DFT results

We ran ωB97M-V//PBE0-D3(BJ) on the gas-phase reaction HfCp2(OtBu)2 → HfCp2(OH)(OtBu) + Me2C=CH2 (remark: not checked against measurements) and found that its activation enthalpy at 298 K (one step) is 253.4 kJ/mol, its Gibbs energy of activation at 298 K and 1 bar (one step) is 254 kJ/mol, its Gibbs energy of activation at 500 K and 1 bar (one step) is 253 kJ/mol and its Gibbs energy of activation at 700 K and 1 bar (one step) is 252 kJ/mol.

When wurtzite Al0.67Sc0.33N with Be on 4.17% of the cation sites and O on 4.17% of the anion sites (stress-free, one quasi-random Al30Sc16Be2N46O2 cell) is calculated with DFT (LDA) (remark: the same calculation in r2SCAN+rVV10 missed its lab check), the optical permittivity perpendicular to c is 5.29 and the optical permittivity along c is 5.59.

We ran r2SCAN on r2SCAN+rVV10 geometries on an unsupported 8-cation-layer Hf0.5Zr0.5O2 (-101) slab cleaved from the monoclinic P21/c phase (Hf and Zr in alternate planes, with 3 H2O taken up on each face per 35 Å² cell) (remark: not checked against measurements; sensitive to the arrangement of H) and found that its magnitude of the difference between its faces' vacuum levels is 0.00 eV.

We ran PBE0-D3(BJ)//ωB97X-D3(BJ) on the electron-induced loss of a singly charged sulfur cation from gas-phase MoS2 leaving neutral MoS and 2 free electrons (remark: not checked against measurements) and found that its thermochemical threshold energy at 0 K is 14.92 eV.

When the formation of Ru(CH2CHCHCH2)(SiH3)2(CO)2 from Ru(CH2CHCHCH2)(CO)2 and Si2H6 by gas-phase oxidative addition is calculated with PW6B95-D3(BJ)//ωB97X-D3(BJ) (remark: the same calculation in ωB97M-V missed its lab check on transition metals' reaction enthalpies; the bond is only partly broken in the product), the reaction enthalpy at 298 K is -135.1 kJ/mol.

When the reaction [C5H7O2]* + Ru(tmm)(CO)3 → [C5H7O2]Ru(tmm)(CO)2* + CO (Ru(tmm)(CO)3 = tricarbonyl(trimethylenemethane)ruthenium) at a full inhibitor layer of acetylacetone (enol) (bound by Hacac + OH* → C5H7O2* + H2O; 2.0 per nm²) on amorphous TiO2 with 4.1 OH per nm² (1.46 nm² cell, gas at 10 Pa) is calculated with transition-state theory on rev-vdW-DF2//r2SCAN+rVV10 (remark: not checked against measurements; one patch of a glass that a learned potential made; with estimated vibrations), the log10 of the net rate per site in s⁻¹, ignoring competing reactions (150 °C) is -15.3, the log10 of the net rate per site in s⁻¹, ignoring competing reactions (250 °C) is -12.6 and the log10 of the net rate per site in s⁻¹, ignoring competing reactions (350 °C) is -10.7.

When a substitutional Sb impurity at the In site in GaInZnO4 in No. 160 (ordered model, charge +2, no free-carrier scattering, 1e20 defects/cm³, 300 K, relaxation-time approximation) is calculated with HSE06 (partly with r2SCAN force constants) + T-matrix and Boltzmann transport (remark: the same calculation in r2SCAN missed its lab check on dopants that give free carriers; the defect's scattering is probably a little low; the real, disordered material conducts heat much less well), the phonon frequency (below which 50% of the heat is carried) is 1.7 THz and the phonon mean free path (below which 50% of the heat is carried) is 200 nm.

When the reaction cyclo[C(CH2CH3)CH2CH2CHCH]* → EtCpH* + H* on Ni/Si-terminated NiSi(010) (axes b < a < c) (EtCpH: 1-ethylcyclopentadiene) is calculated with RPBE//rev-vdW-DF2, the activation barrier from the adsorbed reactant is 0.70 eV.

We ran PBEsol ΔSCF on r2SCAN+rVV10 geometries on a Si atom (bonded to H and 3 N) of intact adsorbed SiH(NMe2)3 on bare (110) face of RuAl (coverage 1.00 per nm²) (remark: not checked against measurements; at best metastable, as a reacted form is lower; the hole is probably overscreened in this small cell) and found that its core-level Si 2p3/2 binding-energy shift (relative to Si bonded to H and 3 N in gaseous SiH(NMe2)3, after adding the adsorbate-free surface's work function) is 0.51 eV.

We ran DFT (LDA) on B3-type AlN with cation-site occupancies of 16.7% Ca and 8.33% V (stress-free, one quasi-random Al36Ca8V4N48 cell) (remark: the same calculation in HSE06 missed its lab check; a structure has almost no gap, so the k-mesh may be too coarse) and found that its computed band gap (counting any defect levels) is 0.01 eV.

We ran harmonic transition-state theory on RPBE//rev-vdW-DF2 on the reaction AlF2* → AlF* + F* on Ir(111) and found that its log10 of the forward rate constant in s⁻¹ (200 °C) is -0.9, its log10 of the forward rate constant in s⁻¹ (300 °C) is 1.4, its log10 of the forward rate constant in s⁻¹ (400 °C) is 3.0 and its log10 of the backward rate constant in s⁻¹ (300 °C, per site at unit coverages) is 10.8.

We ran r2SCAN ΔSCF on r2SCAN+rVV10 geometries on a Hf atom (bonded to 4 I, and to 2 Si of the surface) of intact adsorbed HfI4 on adsorbate-free Si(100) with buckled Si-Si dimers in a p(2×2) arrangement (coverage 0.85 per nm²) (remark: not checked against measurements; less sure for a transition metal in a compound) and found that its initial-state part of the Hf 4f7/2 shift (relative to Hf bonded to 4 I in gaseous HfI4) is -0.38 eV.

When the reaction Co(CO)3* → Co(CO)2* + CO* on Al/Co-terminated CoAl(110) is calculated with RPBE//rev-vdW-DF2 (remark: may include the slab's own magnetism; an earlier saddle may be higher), the activation barrier from the adsorbed reactant is 0.24 eV.

When P42/nmc ZrO2 with 6.25 cation% Si layered plane by plane into adjacent cation planes normal to the polar phase's c-axis (stress-free, Zr30Si2O64 cell) is calculated with r2SCAN+rVV10 (remark: this method missed its lab check), the mean static permittivity (at fixed strain) is 39.6, the lowest principal static permittivity (at fixed strain) is 21.1, the middle principal static permittivity (at fixed strain) is 44.0 and the highest principal static permittivity (at fixed strain) is 53.6.

When tetragonal (P42/nmc) Hf0.5Zr0.5O2 with La on 6.25% of the cation sites and compensating vacancies on 1.56% of the O sites (clamped to the polar phase's (111) plane at -2% biaxial strain, in its own lowest orientation, one quasi-random Hf15Zr15La2O63 cell) is calculated with DFT (PBEsol) (remark: not checked against measurements; the tetragonal cell is distorted, and is tetragonal only on average), the shortest edge of the pseudocubic cell is 5.101 Å, the middle edge of the pseudocubic cell is 5.110 Å and the longest edge of the pseudocubic cell is 5.240 Å.

When the gas-phase dissociation SiCpMe2 → SiCpMe + CH3 is calculated with PBE0-D3(BJ)//ωB97X-D3(BJ) (remark: not checked against measurements), the bond dissociation energy at 0 K is 2.19 eV.

We ran LAK on r2SCAN geometries on an In atom (neighbours O at 2.03, 2.10, 2.13, 2.21 and 2.32 Å; nearest metal Zn at 2.90 Å; 2.37 Å from the defect) at an O vacancy (charge +1; the missing O was bonded to 1 In and 3 Zn; nearest metals Zn at 2.0 Å, Zn at 2.2 Å, In at 2.4 Å, Zn at 2.8 Å and Zn at 3.4 Å) in amorphous In-Zn oxide (In:Zn = 1:3) (remark: not checked against measurements; a learned potential made the glass; it may ionize in a larger cell; the isotropic part lacks core polarization; this form is never the stable one in HSE06) and found that its isotropic ¹¹⁵In hyperfine coupling is 66.0 MHz, its principal ¹¹⁵In hyperfine value (smallest in size) is 59.0 MHz, its principal ¹¹⁵In hyperfine value (middle in size) is 60.0 MHz and its principal ¹¹⁵In hyperfine value (largest in size) is 77.0 MHz.

When the gas-phase ligand exchange MoH2Cp2 + SiH3N(CH3)2 → MoH(N(CH3)2)Cp2 + SiH4 is calculated with transition-state theory with Eckart tunneling on ωB97M-V//ωB97X-D3(BJ) (remark: not checked against measurements; part of the path wasn't followed, so the barrier may be higher), the log10 of the rate constant in cm³ molecule⁻¹ s⁻¹ (100 °C, high-pressure limit) is -50.0, the log10 of the rate constant in cm³ molecule⁻¹ s⁻¹ (200 °C, high-pressure limit) is -42.9, the log10 of the rate constant in cm³ molecule⁻¹ s⁻¹ (300 °C, high-pressure limit) is -38.2 and the log10 of the rate constant in cm³ molecule⁻¹ s⁻¹ (400 °C, high-pressure limit) is -34.9.

When Rh2Si in No. 62 (0.2 at.% excess Rh) is calculated with PBEsol + dilute-defect thermodynamics (remark: the same calculation in r2SCAN missed its lab check on diffusion in compounds), the effective activation energy at 300 °C of diffusion by the Rh vacancy, formation plus migration (along a) is 3.74 eV, the effective activation energy at 300 °C of diffusion by the Si vacancy, formation plus migration (along a) is 3.48 eV, the effective activation energy at 300 °C of diffusion by the Si antisite-vacancy pair, formation plus migration (along a) is 7.31 eV, the effective activation energy at 300 °C of diffusion by the Rh interstitial, formation plus migration (along a) is 4.34 eV and the effective activation energy at 300 °C of diffusion by the Si interstitial, formation plus migration (along a) is 5.71 eV.

When wurtzite AlN with Li on 4.17% of the cation sites and V on 4.17% of the cation sites (stress-free, one quasi-random Al44Li2V2N48 cell, single domain) is calculated with hybrid DFT (HSE06) (remark: not checked against measurements), the piezoelectric constant e33 is 1.62 C/m², the piezoelectric constant e31 is -0.56 C/m², the piezoelectric constant e15 is -0.26 C/m² and the piezoelectric constant e31,f of a clamped film is -1.08 C/m².

We ran r2SCAN+rVV10 on monoclinic (P21/c) Hf0.5Zr0.5O2 with Y on 3.12% of the cation sites, Sc on 3.12% of the cation sites and compensating vacancies on 1.56% of the O sites (stress-free, one quasi-random Hf15Zr15YScO63 cell) and found that its mean Bader charge of Y is 2.24 e, its mean Bader charge of Hf is 2.72 e, its mean Bader charge of Zr is 2.68 e, its mean Bader charge of Sc is 2.09 e and its mean Bader charge of O is -1.35 e.

We ran HSE06 + Boltzmann transport with a constant relaxation time on LuAu4 in I4/m (r2SCAN structure) (remark: the same calculation in r2SCAN missed its lab check on Hall coefficients for a constant mean free path) and found that its ordinary weak-field Hall coefficient at 295 K (negative if electron-like) (field along a) is 1.98 ×10⁻¹⁰ m³/C, its ordinary weak-field Hall coefficient at 295 K (negative if electron-like) (field along c) is -1.18 ×10⁻¹⁰ m³/C and its ordinary weak-field Hall coefficient at 295 K (negative if electron-like) (averaged over directions) is 0.925 ×10⁻¹⁰ m³/C.

When the gas-phase ion-pair dissociation e⁻ + CF3Cl → CF2Cl⁺ + F⁻ + e⁻ is calculated with ωB97M-V//ωB97X-D3(BJ) (remark: not checked against measurements), the thermochemical threshold energy at 0 K is 10.34 eV.

When the reaction N-H* + Mo(NtBu)2(NMe2)2 → N-Mo(NtBu)2(NMe2)* + HNMe2 (Mo(NtBu)2(NMe2)2 = bis(tert-butylimido)bis(dimethylamido)molybdenum) on amorphous Si3N4, surface groups: 4.3 NH2/nm² + 4.3 NH/nm² (2.33 nm² cell) is calculated with r2SCAN+rVV10 (remark: one patch of a glass that a learned potential made; the slab has a lower form), the H-N distance at the transition state (a bond that the reaction forms) is 1.35 Å, the Mo-N distance at the transition state (a bond that the reaction forms) is 2.37 Å, the N-H distance at the transition state (a bond that the reaction breaks) is 1.27 Å, the Mo-N distance at the transition state (a bond that the reaction breaks) is 2.20 Å, the lower bound on the transition state's imaginary frequency is 1035 cm-1 and the zero-point correction to the transition-state energy (relative to the separated reactants) is 0.02 eV.